Simulation summary

Fe₆AlTe₃ (Cmcm, no. 63) by DFT-r2SCAN => ΔHf 0.10 eV atom⁻¹
Ti₄PtAuC₃ (P2₁/m, no. 11) by DFT-r2SCAN => ΔHf -0.86 eV atom⁻¹
CsTh₂AsP₂ (P3̄m1, no. 164) by r²SCAN+rVV10 => ΔHf -1.34 eV atom⁻¹
BeInSiN₃ (Cc, no. 9) by DFT-r2SCAN => ΔHf -0.90 eV atom⁻¹
Ba4AuAsS3 (P63/mmc) by DFT-r2SCAN => ΔHf -1.98 eV atom⁻¹
TmV₁₇B₃₆ (Pmmm, no. 47) by DFT-r2SCAN => ΔHf -0.77 eV atom⁻¹
Ca₃Mg₂Se₅ (I4̄, no. 82) by r²SCAN+rVV10 => ΔHf -1.96 eV atom⁻¹
InHf2AsTe2 (P-3m1) by r²SCAN+rVV10 => ΔHf -0.81 eV atom⁻¹
ordered Sc₀.₂Al₀.₈N (P6₃mc, no. 186) by DFT-r2SCAN => ΔHf -1.64 eV atom⁻¹
W₄Al (R3̄m, no. 166) by DFT-r2SCAN => ΔHf -0.01 eV atom⁻¹
LaMn₂AuTe₂O₁₂ (P1̄, no. 2) by r²SCAN+U => ΔHf -1.68 eV atom⁻¹
PbGa₇O₉F₇ (P2, no. 3) by r²SCAN+rVV10 => ΔHf -2.25 eV atom⁻¹
Bi₁₂RhTa₂ReO₂₈ (P1, no. 1) by DFT-HSE06 => ΔHf -1.45 eV atom⁻¹
HfTi2VO6 (R3) by DFT-r2SCAN => ΔHf -3.12 eV atom⁻¹
Rb₂TeCl₄ (I4/mmm, no. 139) by r²SCAN+rVV10 => ΔHf -1.61 eV atom⁻¹
SrCuSbSeS₂ (Pmn2₁, no. 31) by r²SCAN+rVV10 => ΔHf -1.03 eV atom⁻¹
CuAl2-type Ta₂Ni (I4/mcm, no. 140) by DFT-r2SCAN => ΔHf -0.25 eV atom⁻¹
TlSc₃S₅ (P2₁/m, no. 11) by DFT-r2SCAN => ΔHf -1.93 eV atom⁻¹
In₈Al₄SbAs₁₁ (Cm, no. 8) by r²SCAN+rVV10 => ΔHf -0.41 eV atom⁻¹
Li₉MgIrPd₇In₆ (P2, no. 3) by r²SCAN+rVV10 => ΔHf -0.51 eV atom⁻¹
Sr4ON (P2/m) by DFT-r2SCAN => ΔHf -1.27 eV atom⁻¹
Cu7Zr16N16Se12 (Pm) by DFT-r2SCAN => ΔHf -1.49 eV atom⁻¹
ZnBeS2 (Pmc21) by DFT-r2SCAN => ΔHf -1.06 eV atom⁻¹
Zr₅MnSi₃ (P6̄2m, no. 189) by DFT-r2SCAN => ΔHf -0.60 eV atom⁻¹